{"formula": "Al2VCl8", "sg": "C2/c", "xc": "r2SCAN+U+rVV10", "elastic constant (C44) [GPa]": 8.4, "elastic constant (C55) [GPa]": 12.2, "elastic constant (C66) [GPa]": 7.9, "elastic constant (C15) [GPa]": -7.9, "elastic constant (C25) [GPa]": -0.8, "elastic constant (C35) [GPa]": -4.9}
{"formula": "ordered Cd0.5Zn0.5Te", "sg": "Cm, monoclinic", "xc": "r2SCAN+rVV10", "elastic constant (C46) [GPa]": -1.2}
{"formula": "NbCoNiAl", "sg": "F-43m", "xc": "DFT (r2SCAN)", "elastic constant (C11) [GPa]": 264, "elastic constant (C12) [GPa]": 152, "elastic constant (C44) [GPa]": 108}
{"formula": "BaF3", "sg": "P2_1/m, monoclinic", "xc": "DFT (r2SCAN)", "elastic constant (C44) [GPa]": 41.2, "elastic constant (C55) [GPa]": 27.4, "elastic constant (C66) [GPa]": 10.4, "elastic constant (C15) [GPa]": -17.1, "elastic constant (C25) [GPa]": -10.8, "elastic constant (C35) [GPa]": -10.3}